{"compound": "hydroxylated α-Al2O3(0001) surface with 15.3 bridging OH groups per nm²", "system": "ordered monolayer of the aminosilane C10H17NSi (O-H* + R-SiMe2(NMe2) → O-SiMe2R* + HNMe2, R = phenyl), 2.56 molecules per nm², 2 per cell", "method": "rev-vdW-DF2", "remark": "this kind of calculation missed its lab check; such changes were mostly too negative", "vacuum level shift ΔE_vac on coating, excluding band bending [eV]": 0.21}
{"compound": "pristine Ta(110)", "system": "ordered monolayer of the phosphonic acid C8H19O3P (R-PO(OH)2 → RPO3H* + ½ H2, R = octyl), 5.21 molecules per nm², 2 per cell", "method": "BEEF-vdW on rev-vdW-DF2 geometries", "remark": "this kind of calculation missed its lab check; such changes were mostly too negative", "work function change upon coating [eV]": -2.56}
{"compound": "clean Cu2O(111) surface", "system": "ordered monolayer of the carboxylic acid C9H18O2 (R-COOH → RCOO* + H*, R = octyl, H* on a surface anion), 4.84 molecules per nm², 3 per cell", "method": "r2SCAN+rVV10 on rev-vdW-DF2 geometries", "remark": "this kind of calculation missed its lab check; such changes were mostly too negative; a non-stoichiometric surface may be more stable; not every molecule is bonded to the surface; protons moved, so the layer isn't quite the equation's product; includes a rearrangement of the surface", "vacuum level shift ΔE_vac on coating, excluding band bending [eV]": -1.57}
{"compound": "bare Cu(111)", "system": "ordered monolayer of the phosphonic acid C6H2F5O3P (R-PO(OH)2 → RPO3H* + ½ H2, R = pentafluorophenyl), 2.6 molecules per nm², 1 per cell", "method": "BEEF-vdW on rev-vdW-DF2 geometries", "remark": "this kind of calculation missed its lab check; such changes were mostly too negative", "work function change upon coating [eV]": 0.01}
{"compound": "bare TiN(100)", "system": "ordered monolayer of the phosphonic acid C12H27O3P (R-PO(OH)2 → RPO3* + H2, R = dodecyl), 4.48 molecules per nm², 2 per cell", "method": "rev-vdW-DF2", "remark": "this kind of calculation missed its lab check; such changes were mostly too negative", "work function change upon coating [eV]": 1.79}
{"compound": "pristine Ag(111)", "system": "ordered monolayer of the thiol C12H10S (R-SH → RS* + ½ H2, R = biphenyl-4-yl), 3.97 molecules per nm², 2 per cell", "method": "r2SCAN+rVV10 on rev-vdW-DF2 geometries", "remark": "this kind of calculation missed its lab check; without the metal adatoms that real thiolates bind; such changes were mostly too negative", "work function change upon coating [eV]": -0.54}
{"compound": "ZrO2(-111) (monoclinic, clean surface)", "system": "ordered monolayer of the thiol C12H10S (R-SH → RS* + H*, R = biphenyl-4-yl, H* on a surface anion), 4.51 molecules per nm², 2 per cell", "method": "rev-vdW-DF2", "remark": "this kind of calculation missed its lab check; such changes were mostly too negative; protons moved, so the layer isn't quite the equation's product", "vacuum level shift ΔE_vac on coating, excluding band bending [eV]": -1.03}
{"compound": "pristine Mo(110)", "system": "ordered monolayer of the alkyne C10H18 (R-C≡CH → RCC* + ½ H2, R = octyl), 3.58 molecules per nm², 1 per cell", "method": "optB88-vdW on rev-vdW-DF2 geometries", "remark": "this kind of calculation missed its lab check; such changes were mostly too negative; noisy by about 0.05 eV", "work function change upon coating [eV]": -0.85}